Computed values

formula, symmetry, method, result
orthorhombic AlYB4, Cmmm, r²SCAN, electron occupation of the 4d subshell per yttrium atom 2.1; band center ε_4d − EF of occupied Y states -4.28 eV; electron occupation of the 3p subshell per aluminum atom 1.5; band center ε_3p − EF of occupied Al states -6.74 eV; electron occupation of the 2p subshell per boron atom 2.6; band center ε_2p − EF of occupied B states -4.81 eV
trigonal IrZnF6, P-31c, r²SCAN, electron occupation of the 3d subshell per zinc atom 9.9; occupied Zn 3d band centre relative to the VBM -4.76 eV; electron occupation of the 5d subshell per iridium atom 6.4; occupied Ir 5d band centre relative to the VBM -3.21 eV; electron occupation of the 2p subshell per fluorine atom 5.6; occupied F 2p band centre relative to the VBM -4.74 eV
tetragonal Pt3Pd12Rh, P4/mmm, r²SCAN, electron occupation of the 4d subshell per rhodium atom 8.1; band center ε_4d − EF of occupied Rh states -2.45 eV; electron occupation of the 4d subshell per palladium atom 9.2; band center ε_4d − EF of occupied Pd states -2.73 eV; electron occupation of the 5d subshell per platinum atom 9.0; band center ε_5d − EF of occupied Pt states -2.94 eV
orthorhombic CdCuRb2F6, Cmmm, r2SCAN+U, electron occupation of the 4p subshell per rubidium atom 6.0; occupied Rb 4p band centre relative to the VBM -8.65 eV; electron occupation of the 3d subshell per copper atom 9.1; occupied Cu 3d band centre relative to the VBM -3.32 eV; electron occupation of the 4d subshell per cadmium atom 9.9; occupied Cd 4d band centre relative to the VBM -6.40 eV
tetragonal AlInSc6, P4/mmm, r²SCAN, electron occupation of the 3p subshell per aluminum atom 2.8; band center ε_3p − EF of occupied Al states -1.83 eV
Ag4InSb, F-43m, r²SCAN, electron occupation of the 5s subshell per antimony atom 1.8; band center ε_5s − EF of occupied Sb states -8.95 eV; electron occupation of the 5p subshell per antimony atom 3.4; band center ε_5p − EF of occupied Sb states -3.13 eV
tetragonal AlGaIrCo, P4mm, r²SCAN, electron occupation of the 3d subshell per cobalt atom 8.0; band center ε_3d − EF of occupied Co states -1.92 eV; electron occupation of the 5d subshell per iridium atom 8.1; band center ε_5d − EF of occupied Ir states -3.54 eV; electron occupation of the 4s subshell per gallium atom 1.0; band center ε_4s − EF of occupied Ga states -8.22 eV
monoclinic Sc3Ag2CsTe6, C2/m, r2SCAN+rVV10, electron occupation of the 5p subshell per cesium atom 6.0; occupied Cs 5p band centre relative to the VBM -9.36 eV; electron occupation of the 4d subshell per silver atom 9.9; occupied Ag 4d band centre relative to the VBM -4.60 eV; electron occupation of the 3d subshell per scandium atom 1.7; occupied Sc 3d band centre relative to the VBM -2.55 eV
orthorhombic CuPd5Mg2, Pbam, r²SCAN, electron occupation of the 4d subshell per palladium atom 9.6; band center ε_4d − EF of occupied Pd states -2.53 eV; electron occupation of the 3d subshell per copper atom 9.8; band center ε_3d − EF of occupied Cu states -2.06 eV
CuCrTeO6, P42nm, r2SCAN+U, electron occupation of the 3d subshell per copper atom 8.9; band center ε_3d − EF of occupied Cu states -5.27 eV; electron occupation of the 3d subshell per chromium atom 4.0; band center ε_3d − EF of occupied Cr states -2.67 eV; electron occupation of the 5s subshell per tellurium atom 0.7; band center ε_5s − EF of occupied Te states -10.68 eV
monoclinic C4H16CoN11O3, C2/c, r2SCAN+rVV10, electron occupation of the 2p subshell per nitrogen atom 3.4; occupied N 2p band centre relative to the VBM -5.71 eV; electron occupation of the 1s subshell per hydrogen atom 0.6; occupied H 1s band centre relative to the VBM -6.49 eV
Hg2Os2O7, Fd-3m, r²SCAN, electron occupation of the 5d subshell per mercury atom 9.9; band center ε_5d − EF of occupied Hg states -6.00 eV; electron occupation of the 5d subshell per osmium atom 5.3; band center ε_5d − EF of occupied Os states -4.60 eV; electron occupation of the 2p subshell per oxygen atom 4.9; band center ε_2p − EF of occupied O states -4.52 eV
La2AgZn5, Cmcm, r²SCAN, electron occupation of the 5d subshell per lanthanum atom 2.7; band center ε_5d − EF of occupied La states -1.95 eV; electron occupation of the 4f subshell per lanthanum atom 0.2; band center ε_4f − EF of occupied La states -1.37 eV; electron occupation of the 4d subshell per silver atom 9.7; band center ε_4d − EF of occupied Ag states -5.19 eV
trigonal Mo2GaCsO8, P-3m1, r²SCAN, electron occupation of the 4d subshell per molybdenum atom 3.4; occupied Mo 4d band centre relative to the VBM -3.44 eV; electron occupation of the 2p subshell per oxygen atom 4.8; occupied O 2p band centre relative to the VBM -1.81 eV
monoclinic HgSr2Br6, P21/c, r2SCAN+rVV10, electron occupation of the 5d subshell per mercury atom 10; occupied Hg 5d band centre relative to the VBM -5.67 eV; electron occupation of the 4p subshell per bromine atom 5.7; occupied Br 4p band centre relative to the VBM -1.61 eV
trigonal GaV3CN, P-3m1, r²SCAN, electron occupation of the 3d subshell per vanadium atom 3.7; band center ε_3d − EF of occupied V states -2.91 eV; electron occupation of the 4s subshell per gallium atom 1.2; band center ε_4s − EF of occupied Ga states -6.72 eV; electron occupation of the 4p subshell per gallium atom 2.3; band center ε_4p − EF of occupied Ga states -3.57 eV
Lu3Be2Si4, C2/m, r²SCAN, electron occupation of the 5d subshell per lutetium atom 2.3; band center ε_5d − EF of occupied Lu states -2.92 eV; electron occupation of the 4f subshell per lutetium atom 14; band center ε_4f − EF of occupied Lu states -4.84 eV; electron occupation of the 3p subshell per silicon atom 2.8; band center ε_3p − EF of occupied Si states -3.86 eV
Y2AgGe3, Fmmm, r²SCAN, electron occupation of the 4p subshell per germanium atom 3.0; band center ε_4p − EF of occupied Ge states -3.74 eV
tetragonal AuNbTi2C, P4/mmm, r²SCAN, electron occupation of the 3d subshell per titanium atom 2.8; band center ε_3d − EF of occupied Ti states -2.13 eV; electron occupation of the 4d subshell per niobium atom 4.2; band center ε_4d − EF of occupied Nb states -2.62 eV; electron occupation of the 5d subshell per gold atom 9.5; band center ε_5d − EF of occupied Au states -5.03 eV
orthorhombic HgGdFrSe3, Cmcm, r2SCAN+rVV10, electron occupation of the 5d subshell per gadolinium atom 1.8; electron occupation of the 4f subshell per gadolinium atom 7.1; occupied Gd 4f band centre relative to the VBM -4.58 eV; electron occupation of the 5d subshell per mercury atom 9.9; occupied Hg 5d band centre relative to the VBM -6.62 eV; electron occupation of the 4p subshell per selenium atom 4.8
cubic AlFeCrTi, F-43m, r²SCAN, electron occupation of the 3d subshell per titanium atom 3.0; occupied Ti 3d band centre relative to the VBM -1.88 eV; electron occupation of the 3d subshell per chromium atom 5.1; occupied Cr 3d band centre relative to the VBM -2.34 eV; electron occupation of the 3d subshell per iron atom 7.0; occupied Fe 3d band centre relative to the VBM -1.49 eV
C7H15B10CoS2, P-1, r2SCAN+rVV10, electron occupation of the 3p subshell per sulfur atom 4.4; occupied S 3p band centre relative to the VBM -2.28 eV
triclinic C20H14I2N4O2, P-1, r2SCAN+rVV10, electron occupation of the 2p subshell per carbon atom 2.7; occupied C 2p band centre relative to the VBM -4.98 eV; electron occupation of the 1s subshell per hydrogen atom 0.7; occupied H 1s band centre relative to the VBM -6.27 eV; electron occupation of the 2p subshell per oxygen atom 4.7; occupied O 2p band centre relative to the VBM -3.33 eV
tetragonal Pt9HfY2, P4/mmm, r²SCAN, electron occupation of the 4d subshell per yttrium atom 2.2; band center ε_4d − EF of occupied Y states -3.37 eV; electron occupation of the 5d subshell per hafnium atom 2.9; band center ε_5d − EF of occupied Hf states -3.78 eV; electron occupation of the 5d subshell per platinum atom 9.0; band center ε_5d − EF of occupied Pt states -3.20 eV
trigonal VSrBaF6, P-31c, r2SCAN+U, electron occupation of the 5p subshell per barium atom 5.9; occupied Ba 5p band centre relative to the VBM -13.31 eV; electron occupation of the 3d subshell per vanadium atom 3.4; occupied V 3d band centre relative to the VBM -0.76 eV; electron occupation of the 2p subshell per fluorine atom 5.7; occupied F 2p band centre relative to the VBM -5.92 eV
orthorhombic CrMoAs2, Imm2, r²SCAN, electron occupation of the 4d subshell per molybdenum atom 5.4; band center ε_4d − EF of occupied Mo states -2.76 eV; electron occupation of the 3d subshell per chromium atom 5.1; band center ε_3d − EF of occupied Cr states -2.22 eV; electron occupation of the 4s subshell per arsenic atom 1.5; band center ε_4s − EF of occupied As states -11.93 eV
monoclinic Pt5Sc6Ge, P2/m, r²SCAN, electron occupation of the 4p subshell per germanium atom 3.3; band center ε_4p − EF of occupied Ge states -3.06 eV
tetragonal NiMgSc, I4mm, r²SCAN, electron occupation of the 3d subshell per scandium atom 2.0; band center ε_3d − EF of occupied Sc states -1.82 eV; electron occupation of the 3d subshell per nickel atom 9.0; band center ε_3d − EF of occupied Ni states -2.01 eV
monoclinic Mn4ZnMgS8, C2/m, r²SCAN, electron occupation of the 3d subshell per zinc atom 10; band center ε_3d − EF of occupied Zn states -7.13 eV; electron occupation of the 3d subshell per manganese atom 5.3; band center ε_3d − EF of occupied Mn states -3.57 eV; electron occupation of the 3p subshell per sulfur atom 4.9; band center ε_3p − EF of occupied S states -3.55 eV
hexagonal Co12Ca2Si7, P-6, r²SCAN, electron occupation of the 3d subshell per cobalt atom 8.0; band center ε_3d − EF of occupied Co states -1.96 eV; electron occupation of the 3p subshell per silicon atom 3.1; band center ε_3p − EF of occupied Si states -3.91 eV
monoclinic V2TeSe3, Pm, r2SCAN+rVV10, electron occupation of the 4p subshell per selenium atom 4.4; band center ε_4p − EF of occupied Se states -3.22 eV
tetragonal AlPd9V2, P4/mmm, r²SCAN, electron occupation of the 3d subshell per vanadium atom 3.6; band center ε_3d − EF of occupied V states -2.04 eV; electron occupation of the 4d subshell per palladium atom 9.3; band center ε_4d − EF of occupied Pd states -3.07 eV; electron occupation of the 3p subshell per aluminum atom 1.9; band center ε_3p − EF of occupied Al states -4.05 eV